Simulation summary

compound  case  method  remark  relaxed final depth of the retained O beneath the highest host atom (above = negative) [Å]  number of original slab bonds still broken between the remaining atoms after relaxation  count of newly formed bonds among the remaining slab atoms after relaxation
NH₂- and NH-terminated a-Si₃N₄ (rearranged structure)  one impact of a neutral 5 eV O atom, incident along the normal, aimed at a point 0.1 Å from the highest Si atom, on a line that passes 0.60 Å from H 0.7 Å above the top and 0.66 Å from N at the top, slab at 0 K  r²SCAN molecular dynamics  not checked against measurements; a longer run might end differently; one trajectory, not a mean; a learned potential made the glass  0.4  2  0.00